Calculated properties

HSE06 + one-dimensional multiphonon theory run on InGaZnO4 in P2/m, Ir_Ga center, with its cations ordered, net spin 0 μB at charge +2 and 1 μB at charge +1 (remark: from an extrapolated curve; other routes probably dominate; depends on where the coupling is taken; such values missed their lab check badly, and real capture can be far faster) finished: electron capture cross-section σ_n at 300 K via direct multiphonon emission, defect charge q = +2 before capture = 1.6e-16 cm², electron capture cross-section σ_n at 150 K via direct multiphonon emission, defect charge q = +2 before capture = 2.4e-16 cm², electron capture cross-section σ_n at 450 K via direct multiphonon emission, defect charge q = +2 before capture = 1.2e-16 cm², direct multiphonon rate coefficient for electron capture at T = 300 K into the defect with initial charge q = +2 = 3.7e-09 cm³/s, activation energy of the electron capture cross-section near 300 K, charge state +2 = -0.02 eV